First-principles data

| compound | system | functional | remark | result |
|---|---|---|---|---|
| bare Cu(111) surface | reaction RuO4 → RuO3* + O* at a full inhibitor layer of trichloro(propyl)silane (bound by Si(nPr)Cl3 → SiC3H7Cl2* + Cl*; 2.0 per nm²), less one molecule per cell,, A = 1.48 nm², P = 10 Pa | transition-state theory on optB88-vdW//r²SCAN+rVV10 | not checked against measurements; its electronic state is in doubt; the inhibitors move aside, over an unknown barrier; with estimated vibrations | Arrhenius activation energy of the reaction from the adsorbed state (250 °C) 0.76 eV; log10 of the rate constant of the reaction from the adsorbed state in s⁻¹ (250 °C) 5.8; log10 of the reverse rate constant in s⁻¹ (250 °C) 10.5; log10 of the forward rate per site in s⁻¹, ignoring the reverse reaction (250 °C) 4.2 |
| otherwise H-saturated Si(110) | reaction SiHCl3(g) → SiCl3* + H* (dissociative adsorption) at two top atoms that surface each other across a trough (bare Si and bare Si), 1.25 nm² supercell | r²SCAN+rVV10 | not checked against measurements | adsorption energy before reaction (negative if bound) -0.31 eV; reaction energy (from the separated reactants to the product) -2.30 eV |
| reaction Al(Me-amd)(CH3)2* → Al(Me-amd)(CH3)* + CH3* on Co(0001) | Me-amd: N,N'-dimethylacetamidinate | harmonic transition-state theory on optB88-vdW//rev-vdW-DF2 | the same calculation in rev-vdW-DF2 missed its lab check on barriers; an earlier saddle may be higher; only an estimate, as no saddle converged | log10 of the forward rate constant in s⁻¹ (200 °C) 6.7; log10 of the forward rate constant in s⁻¹ (300 °C) 7.6; log10 of the forward rate constant in s⁻¹ (400 °C) 8.3; log10 of the backward rate constant in s⁻¹ (300 °C, per site at unit coverages) 3.8; log10 of the reaction probability per collision from the gas (300 °C) 0.0 |
| bare W(110) surface | octylphosphonic acid adsorbed, surface cell area 1.48 nm² | r²SCAN+rVV10 | crowded by its periodic images | molecular adsorption energy (negative if bound) -2.48 eV |